[r²SCAN] monoclinic ZrO2 (P21/c), Ta on Zr's site next to interstitial H, charge -1, C1 symmetry, atom: the defect's H, with 1 Ta, 3 O and 1 Zr as neighbours: highest local vibrational mode (LVM) frequency with only this atom allowed to move = 1723 cm⁻¹, Einstein wavenumber along the intermediate principal axis (all other atoms fixed) = 1241 cm⁻¹, Einstein wavenumber along the softest principal axis (all other atoms fixed) = 935 cm⁻¹
[r²SCAN] sapphire (Al2O3), beryllium-on-aluminum substitution (BeAl), charge -1, C3 symmetry, atom: the defect's Be, with 3 O as neighbours: highest local vibrational mode (LVM) frequency with only this atom allowed to move = 703 cm⁻¹, Einstein wavenumber along the intermediate principal axis (all other atoms fixed) = 702 cm⁻¹, Einstein wavenumber along the softest principal axis (all other atoms fixed) = 377 cm⁻¹